PtAl2 [Fm-3m], fluorite-type structure, under a constant hydrostatic tension of 2 GPa, in shear on (001) along [110], other stresses relaxed, stress and strain counted from the hydrostatic state / RPBE (remark: past the first instability in r2SCAN) / true shear stress (at 35% shear strain): 10.8 GPa / true shear stress (at 38.5% shear strain): 12.2 GPa / true shear stress (at 40.2% shear strain): 12.7 GPa / true shear stress (at 42% shear strain): 12.7 GPa / true shear stress (at 43.8% shear strain): 12.3 GPa / true shear stress (at 45.5% shear strain): 11.5 GPa
zinc telluride [#216], fully relaxed (111)[1-10] shear deformation / GGA-PBEsol / true shear stress (at 1.4% shear strain): 0.26 GPa / true shear stress (at 3.5% shear strain): 0.66 GPa / true shear stress (at 7% shear strain): 1.29 GPa / true shear stress (at 10.5% shear strain): 1.87 GPa / true shear stress (at 14% shear strain): 2.37 GPa / true shear stress (at 17.5% shear strain): 2.79 GPa
hafnium [#194], fully relaxed (0001)[2-1-10] shear deformation / RPBE / true shear stress (at 1.4% shear strain): 0.78 GPa / true shear stress (at 3.5% shear strain): 1.92 GPa / true shear stress (at 7% shear strain): 3.63 GPa / true shear stress (at 10.5% shear strain): 4.91 GPa / true shear stress (at 14% shear strain): 5.68 GPa / true shear stress (at 17.5% shear strain): 5.92 GPa
Mo3Si [Pm-3n], Cr3Si-type structure, in shear on (011) along [100], other stresses relaxed / GGA-PBEsol (remark: past the first instability in r2SCAN) / true shear stress (at 28% shear strain): 23.5 GPa / true shear stress (at 31.5% shear strain): 23.4 GPa / true shear stress (at 35% shear strain): 22.4 GPa
Sn4Ni3 [#12], Ni3Sn4-type structure, axes b < c < a, β = 105°, in shear on (100) along [010], other stresses relaxed / RPBE / true shear stress (at 1.4% shear strain): 0.62 GPa / true shear stress (at 3.5% shear strain): 1.56 GPa / true shear stress (at 7% shear strain): 3.04 GPa / true shear stress (at 10.5% shear strain): 4.37 GPa / true shear stress (at 14% shear strain): 5.52 GPa / true shear stress (at 17.5% shear strain): 6.44 GPa
TaSi2 [P6222], C40 structure, in shear on (0001) along [-12-10], other stresses relaxed / GGA-PBEsol / true shear stress (at 19.2% shear strain): 20.9 GPa / true shear stress (at 21% shear strain): 20.8 GPa / true shear stress (at 24.5% shear strain): 7.60 GPa
Sn5Cu6 [#15], η′-phase structure, axes b < c < a, β = 98°, in shear on (110) along [-110], other stresses relaxed / r²SCAN / true shear stress (at 19.2% shear strain): 6.27 GPa / true shear stress (at 21% shear strain): 6.20 GPa / true shear stress (at 24.5% shear strain): 3.33 GPa
cobalt disilicide [#225], fluorite, sheared on the (111) plane in the [1-10] direction, all other stresses relaxed to zero / RPBE (remark: past the first instability in r2SCAN) / true shear stress (at 35% shear strain): 16.7 GPa / true shear stress (at 35.9% shear strain): 16.5 GPa / true shear stress (at 36.8% shear strain): 15.9 GPa / true shear stress (at 38.5% shear strain): 14.5 GPa
vanadium trialuminide [#139], D0₂₂, (001)[110] shear, other stress components relaxed / GGA-PBEsol (remark: past the first instability in r2SCAN) / true shear stress (at 21% shear strain): 16.8 GPa / true shear stress (at 24.5% shear strain): 16.9 GPa / true shear stress (at 28% shear strain): 16.6 GPa / true shear stress (at 31.5% shear strain): 16.5 GPa
zinc selenide [#216], fully relaxed (111)[11-2] shear deformation / r²SCAN / true shear stress (at 1.4% shear strain): 0.31 GPa / true shear stress (at 3.5% shear strain): 0.76 GPa / true shear stress (at 7% shear strain): 1.41 GPa / true shear stress (at 10.5% shear strain): 1.98 GPa / true shear stress (at 14% shear strain): 2.45 GPa / true shear stress (at 17.5% shear strain): 2.85 GPa
platinum cobalt oxide [#166], delafossite structure, in shear on (0001) along [0-110], other stresses relaxed / RPBE / true shear stress (at 21% shear strain): 17.4 GPa / true shear stress (at 24.5% shear strain): 20.7 GPa / true shear stress (at 28% shear strain): 23.8 GPa / true shear stress (at 31.5% shear strain): 26.6 GPa / true shear stress (at 33.2% shear strain): 27.4 GPa / true shear stress (at 35% shear strain): 27.8 GPa
ruthenium monosilicide [#221], fully relaxed (110)[1-10] shear deformation / r²SCAN / true shear stress (at 1.4% shear strain): 2.77 GPa / true shear stress (at 3.5% shear strain): 6.92 GPa / true shear stress (at 7% shear strain): 13.7 GPa / true shear stress (at 10.5% shear strain): 18.7 GPa
WC [P-6m2], WC-type structure, in shear on (10-11) along [-12-10], other stresses relaxed / r²SCAN / true shear stress (at 1.4% shear strain): 3.83 GPa / true shear stress (at 3.5% shear strain): 9.56 GPa / true shear stress (at 7% shear strain): 18.6 GPa / true shear stress (at 10.5% shear strain): 26.7 GPa / true shear stress (at 14% shear strain): 33.3 GPa / true shear stress (at 17.5% shear strain): 37.2 GPa
scandium nitride [#225], fully relaxed (111)[11-2] shear deformation / GGA-PBEsol (remark: past the first instability in r2SCAN) / true shear stress (at 10.5% shear strain): 17.3 GPa / true shear stress (at 14% shear strain): 22.7 GPa / true shear stress (at 17.5% shear strain): 27.5 GPa / true shear stress (at 21% shear strain): 31.8 GPa / true shear stress (at 24.5% shear strain): 35.3 GPa / true shear stress (at 28% shear strain): 38.3 GPa
nickel germanide [#62], MnP-type, b < a < c, (010)[100] shear, all other stress components relaxed / r²SCAN / true shear stress (at 1.4% shear strain): 1.65 GPa / true shear stress (at 3.5% shear strain): 4.08 GPa / true shear stress (at 7% shear strain): 7.87 GPa / true shear stress (at 10.5% shear strain): 11.1 GPa / true shear stress (at 14% shear strain): 13.5 GPa / true shear stress (at 17.5% shear strain): 14.9 GPa
ZrC [Fm-3m], in shear on (001) along [110], other stresses relaxed / r²SCAN / true shear stress (at 21% shear strain): 27.4 GPa / true shear stress (at 24.5% shear strain): 28.6 GPa / true shear stress (at 28% shear strain): 28.5 GPa / true shear stress (at 31.5% shear strain): 27.3 GPa
niobium carbide [#225], fully relaxed (110)[1-10] shear deformation / r²SCAN (remark: past the first instability in r2SCAN) / true shear stress (at 10.5% shear strain): 25.7 GPa / true shear stress (at 14% shear strain): 31.3 GPa / true shear stress (at 17.5% shear strain): 34.7 GPa / true shear stress (at 21% shear strain): 36.0 GPa / true shear stress (at 24.5% shear strain): 35.3 GPa / true shear stress (at 28% shear strain): 33.2 GPa
ZrO2 [Pca21], polar orthorhombic structure, axes b < c < a, in shear on (001) along [010], other stresses relaxed / RPBE (remark: past the peak, where the crystal may have given way) / true shear stress (at 9.2% shear strain): 5.26 GPa
HfN [Fm-3m], in shear on (110) along [1-10], other stresses relaxed / RPBE (remark: past the first instability in r2SCAN) / true shear stress (at 10.5% shear strain): 20.0 GPa / true shear stress (at 12.2% shear strain): 21.5 GPa / true shear stress (at 14% shear strain): 22.0 GPa / true shear stress (at 15.6% shear strain): 22.2 GPa / true shear stress (at 17.5% shear strain): 21.9 GPa / true shear stress (at 21% shear strain): 20.8 GPa
nickel monoaluminide [#221], fully relaxed (110)[1-10] shear deformation / r²SCAN / true shear stress (at 21% shear strain): 6.57 GPa / true shear stress (at 24.5% shear strain): 7.55 GPa / true shear stress (at 28% shear strain): 8.49 GPa / true shear stress (at 31.5% shear strain): 9.70 GPa / true shear stress (at 35% shear strain): 11.3 GPa / true shear stress (at 38.5% shear strain): 13.5 GPa
molybdenum phosphide [#187], WC-type, (0001)[2-1-10] shear, other stress components relaxed / GGA-PBEsol / true shear stress (at 21% shear strain): 27.5 GPa
strontium fluoride [#225], fluorite, sheared on the (001) plane in the [110] direction, all other stresses relaxed to zero / RPBE / true shear stress (at 1.4% shear strain): 0.33 GPa / true shear stress (at 3.5% shear strain): 0.81 GPa / true shear stress (at 7% shear strain): 1.58 GPa / true shear stress (at 10.5% shear strain): 2.29 GPa / true shear stress (at 14% shear strain): 2.89 GPa / true shear stress (at 17.5% shear strain): 3.32 GPa
tin dioxide [#136], rutile-type, (110)[001] shear, all other stress components relaxed / GGA-PBEsol / true shear stress (at 21% shear strain): 16.4 GPa / true shear stress (at 24.5% shear strain): 17.9 GPa / true shear stress (at 28% shear strain): 18.6 GPa / true shear stress (at 31.5% shear strain): 18.1 GPa
cobalt [#225], fully relaxed (111)[-1-12] shear deformation / r²SCAN / true shear stress (at 1.4% shear strain): 1.08 GPa / true shear stress (at 3.5% shear strain): 2.93 GPa / true shear stress (at 7% shear strain): 6.19 GPa / true shear stress (at 10.5% shear strain): 9.54 GPa / true shear stress (at 14% shear strain): 12.7 GPa